orthorhombic SrLaSi2 (space group Pmc21, No. 26)
functional: HSE06 hybrid DFT
formation energy per atom: -0.6 eV atom⁻¹

monoclinic Ga3N2Sb (space group Cm, No. 8)
functional: HSE06 hybrid DFT
formation energy per atom: -0.1 eV atom⁻¹